Li2TaNbN4 (C2/m) / MACE-MPA-0 (machine-learned potential) / lowest optical phonon at the zone centre (negative if imaginary) -135.7 cm⁻¹
Ga2AsBi (P3m1) / DFT (LDA) / lowest optical phonon at the zone centre (negative if imaginary) 31.43 cm⁻¹